Calculated properties

formula	space group	system	functional	median phonon MFP for thermal transport [nm]	median v_g (heat carriers) [km/s]	median heat-carrier lifetime [ps]
CaSc₂Te₄	P2/m	absolute temperature 600 K	r2SCAN+rVV10	12	1.7	7.9